DFT results

| formula | symmetry | functional | result |
|---|---|---|---|
| Ba1 Bi2 Pd1 Pt1 | P2<sub>1</sub>/m, monoclinic | r²SCAN+rVV10 | field gradient Vzz (Ba) 4.05 ×10²¹ V/m²; field gradient's asymmetry (Ba) 0.95; quadrupole coupling size (Ba) 23.1 MHz; highest NQR line (Ba) 13.2 MHz; field gradient Vzz (Pd) -0.73 ×10²¹ V/m²; field gradient's asymmetry (Pd) 0.71 |
| Mo1 Pt1 Zr2 | P4/mmm, tetragonal | r²SCAN | field gradient Vzz (Zr) 3.10 ×10²¹ V/m²; field gradient's asymmetry (Zr) 0.00; quadrupole coupling size (Zr) 13.2 MHz; highest NQR line (Zr) 3.96 MHz; field gradient Vzz (Mo) 7.35 ×10²¹ V/m²; field gradient's asymmetry (Mo) 0.00 |
| Co1 Ga2 Ir2 Mn1 V2 | P-4m2, tetragonal | r²SCAN | field gradient Vzz (V) -0.91 ×10²¹ V/m²; field gradient's asymmetry (V) 0.51; quadrupole coupling size (V) 1.15 MHz; highest NQR line (V) 0.239 MHz; field gradient Vzz (Mn) -0.38 ×10²¹ V/m²; field gradient's asymmetry (Mn) 0.00 |
| Ga2 Mg8 Zn1 | C2/m, monoclinic | r²SCAN | field gradient Vzz (Zn) -1.64 ×10²¹ V/m²; field gradient's asymmetry (Zn) 0.35; quadrupole coupling size (Zn) 4.84 MHz; highest NQR line (Zn) 1.42 MHz; field gradient Vzz (Ga) 2.26 ×10²¹ V/m²; field gradient's asymmetry (Ga) 0.93 |
| Ac1 O6 Sb1 Sr2 | P2<sub>1</sub>/c, monoclinic | r²SCAN | field gradient Vzz (Sr) -5.89 ×10²¹ V/m²; field gradient's asymmetry (Sr) 0.39; quadrupole coupling size (Sr) 43.4 MHz; highest NQR line (Sr) 7.15 MHz; field gradient Vzz (Ac) 14.3 ×10²¹ V/m²; field gradient's asymmetry (Ac) 0.98 |
| B1 Dy5 Si3 | P6<sub>3</sub>/mcm, hexagonal | r²SCAN | field gradient Vzz (Si) 3.33 ×10²¹ V/m²; field gradient's asymmetry (Si) 0.33; field gradient Vzz (B) 0.58 ×10²¹ V/m²; field gradient's asymmetry (B) 0.00; quadrupole coupling size (B) 0.567 MHz; highest NQR line (B) 0.283 MHz |
| Cu2 La1 N1 Sn1 | Cmcm, orthorhombic | r²SCAN | field gradient Vzz (La) 22.4 ×10²¹ V/m²; field gradient's asymmetry (La) 0.40; quadrupole coupling size (La) 111 MHz; highest NQR line (La) 23.5 MHz; field gradient Vzz (Cu) -5.64 ×10²¹ V/m²; field gradient's asymmetry (Cu) 0.81 |
| Ba1 Br3 Rb1 | Pnma, orthorhombic | r²SCAN+rVV10 | field gradient Vzz (Rb) -3.11 ×10²¹ V/m²; field gradient's asymmetry (Rb) 0.71; quadrupole coupling size (Rb) 10.0 MHz; highest NQR line (Rb) 5.41 MHz; field gradient Vzz (Ba) -2.70 ×10²¹ V/m²; field gradient's asymmetry (Ba) 0.13 |
| CaY2Sn2 | P4/mbm | r²SCAN | field gradient Vzz (Sn) 17.5 ×10²¹ V/m²; field gradient's asymmetry (Sn) 0.00 |
| Au2 Sn1 Zn2 | I4/mmm, tetragonal | r²SCAN | field gradient Vzz (Sn) 3.00 ×10²¹ V/m²; field gradient's asymmetry (Sn) 0.00 |
| Ga1 Y1 Zn1 | P6<sub>3</sub>/mmc, hexagonal | r²SCAN | field gradient Vzz (Ga) 4.29 ×10²¹ V/m²; field gradient's asymmetry (Ga) 0.00; quadrupole coupling size (Ga) 17.7 MHz; highest NQR line (Ga) 8.87 MHz |
| Sr2AlGe2 | C2/m | r²SCAN | field gradient Vzz (Al) 1.04 ×10²¹ V/m²; field gradient's asymmetry (Al) 0.19; quadrupole coupling size (Al) 3.69 MHz; highest NQR line (Al) 1.10 MHz |
| Cd1 K1 Li1 O2 | C2/m, monoclinic | r²SCAN | field gradient Vzz (K) 1.68 ×10²¹ V/m²; field gradient's asymmetry (K) 0.19; quadrupole coupling size (K) 2.45 MHz; highest NQR line (K) 1.23 MHz; field gradient Vzz (Li) -0.101 ×10²¹ V/m²; field gradient's asymmetry (Li) 0.63 |
| Rb2ZrSi3O9 | P63/m | r²SCAN | field gradient Vzz (Rb) 6.16 ×10²¹ V/m²; field gradient's asymmetry (Rb) 0.00; quadrupole coupling size (Rb) 19.9 MHz; highest NQR line (Rb) 9.95 MHz; field gradient Vzz (Zr) -2.03 ×10²¹ V/m²; field gradient's asymmetry (Zr) 0.00 |
| Ca1 Cl6 Na1 Rh1 | P-31c, trigonal | r²SCAN+rVV10 | field gradient Vzz (Na) -0.063 ×10²¹ V/m²; field gradient's asymmetry (Na) 0.00; quadrupole coupling size (Na) 0.157 MHz; highest NQR line (Na) 0.079 MHz; field gradient Vzz (Ca) 1.45 ×10²¹ V/m²; field gradient's asymmetry (Ca) 0.00 |
| Bi1 La2 Mg1 | P4/mmm, tetragonal | r²SCAN+rVV10 | field gradient Vzz (La) 8.93 ×10²¹ V/m²; field gradient's asymmetry (La) 0.05; quadrupole coupling size (La) 44.5 MHz; highest NQR line (La) 9.53 MHz; field gradient Vzz (Mg) 1.60 ×10²¹ V/m²; field gradient's asymmetry (Mg) 0.01 |
| Al4 Ba1 Co1 | Pmma, orthorhombic | r²SCAN | field gradient Vzz (Ba) -8.02 ×10²¹ V/m²; field gradient's asymmetry (Ba) 0.31; quadrupole coupling size (Ba) 45.8 MHz; highest NQR line (Ba) 23.3 MHz; field gradient Vzz (Co) 2.08 ×10²¹ V/m²; field gradient's asymmetry (Co) 0.40 |
| In1 La2 Rh3 | R-3m, rhombohedral | r²SCAN | field gradient Vzz (La) 6.30 ×10²¹ V/m²; field gradient's asymmetry (La) 0.00; quadrupole coupling size (La) 31.4 MHz; highest NQR line (La) 6.73 MHz; field gradient Vzz (Rh) 12.4 ×10²¹ V/m²; field gradient's asymmetry (Rh) 0.57 |
| La2Ag2O2SeS | P4mm | r²SCAN | field gradient Vzz (Ag) 1.55 ×10²¹ V/m²; field gradient's asymmetry (Ag) 0.94; field gradient Vzz (O) 0.39 ×10²¹ V/m²; field gradient's asymmetry (O) 0.77; quadrupole coupling size (O) 0.244 MHz; highest NQR line (O) 0.067 MHz |
| Fe2 Sb1 | P4/nmm, tetragonal | r²SCAN | field gradient Vzz (Sb) -6.94 ×10²¹ V/m²; field gradient's asymmetry (Sb) 0.00; quadrupole coupling size (Sb) 91.1 MHz; highest NQR line (Sb) 27.3 MHz |
| As1 F7 Zn1 | Imma, orthorhombic | r²SCAN | field gradient Vzz (Zn) -10.1 ×10²¹ V/m²; field gradient's asymmetry (Zn) 0.00; quadrupole coupling size (Zn) 29.8 MHz; highest NQR line (Zn) 8.94 MHz; field gradient Vzz (As) -9.09 ×10²¹ V/m²; field gradient's asymmetry (As) 0.10 |
| C2 Dy1 K1 O6 | C2/c, monoclinic | r²SCAN | field gradient Vzz (K) 0.88 ×10²¹ V/m²; field gradient's asymmetry (K) 0.30; quadrupole coupling size (K) 1.29 MHz; highest NQR line (K) 0.655 MHz; field gradient Vzz (C) 2.90 ×10²¹ V/m²; field gradient's asymmetry (C) 0.24 |
| HfZr2Ni3PdAs4 | Pm | r²SCAN | field gradient Vzz (Hf) -9.75 ×10²¹ V/m²; field gradient's asymmetry (Hf) 0.68; quadrupole coupling size (Hf) 795 MHz; highest NQR line (Hf) 162 MHz |
| Bi1 I1 Se1 | Pnma, orthorhombic | r²SCAN+rVV10 | field gradient Vzz (Bi) -30.4 ×10²¹ V/m²; field gradient's asymmetry (Bi) 0.18; quadrupole coupling size (Bi) 310 MHz; highest NQR line (Bi) 51.6 MHz; field gradient Vzz (Se) 10.5 ×10²¹ V/m²; field gradient's asymmetry (Se) 0.90 |
| H2 S1 | I4<sub>1</sub>/acd, tetragonal | r²SCAN+rVV10 | field gradient Vzz (H) 2.18 ×10²¹ V/m²; field gradient's asymmetry (H) 0.15; quadrupole coupling size (H) 0.151 MHz; highest NQR line (H) 0.119 MHz; field gradient Vzz (S) -23.1 ×10²¹ V/m²; field gradient's asymmetry (S) 0.61 |
| Cr(C<sub>3</sub>H<sub>6</sub>O)<sub>2</sub>(SCN)<sub>2</sub> | P-1, triclinic | r²SCAN+rVV10 | field gradient Vzz (N) -2.42 ×10²¹ V/m²; field gradient's asymmetry (N) 0.18; quadrupole coupling size (N) 1.19 MHz; highest NQR line (N) 0.948 MHz; field gradient Vzz (Cr) 3.57 ×10²¹ V/m²; field gradient's asymmetry (Cr) 0.67 |
| Cd5 Cl11 Cs1 | C2/m, monoclinic | r²SCAN+rVV10 | field gradient Vzz (Cs) 6.67 ×10²¹ V/m²; field gradient's asymmetry (Cs) 0.56; quadrupole coupling size (Cs) 0.553 MHz; highest NQR line (Cs) 0.115 MHz |
| CuMnOSe | P4/nmm | r²SCAN | field gradient Vzz (Cu) -6.51 ×10²¹ V/m²; field gradient's asymmetry (Cu) 0.03; quadrupole coupling size (Cu) 34.6 MHz; highest NQR line (Cu) 17.3 MHz; field gradient Vzz (Mn) 1.41 ×10²¹ V/m²; field gradient's asymmetry (Mn) 0.26 |
| Ag2 Cu2 Zn3 | C2/m, monoclinic | r²SCAN | field gradient Vzz (Cu) -0.75 ×10²¹ V/m²; field gradient's asymmetry (Cu) 0.76; quadrupole coupling size (Cu) 4.00 MHz; highest NQR line (Cu) 2.18 MHz; field gradient Vzz (Ag) 2.67 ×10²¹ V/m²; field gradient's asymmetry (Ag) 0.33 |
| cubic spinel CoFe<sub>2</sub>O<sub>4</sub> | - | r²SCAN+U | field gradient Vzz (Co) 0.00 ×10²¹ V/m²; field gradient Vzz (Fe) -1.42 ×10²¹ V/m²; field gradient's asymmetry (Fe) 0.00; field gradient Vzz (O) 2.45 ×10²¹ V/m²; field gradient's asymmetry (O) 0.00; quadrupole coupling size (O) 1.51 MHz |
| ordered Mg<sub>0.75</sub>Zn<sub>0.25</sub>Ag | I4/mmm, tetragonal | r²SCAN | field gradient Vzz (Ag) -1.45 ×10²¹ V/m²; field gradient's asymmetry (Ag) 0.76; field gradient Vzz (Zn) 0.36 ×10²¹ V/m²; field gradient's asymmetry (Zn) 0.00; quadrupole coupling size (Zn) 1.07 MHz; highest NQR line (Zn) 0.321 MHz |
| Ce1 Cu2 F8 Tl1 | I422, tetragonal | r²SCAN+U | field gradient Vzz (Tl) 6.62 ×10²¹ V/m²; field gradient's asymmetry (Tl) 0.03; field gradient Vzz (Cu) -11.9 ×10²¹ V/m²; field gradient's asymmetry (Cu) 0.05; quadrupole coupling size (Cu) 63.2 MHz; highest NQR line (Cu) 31.6 MHz |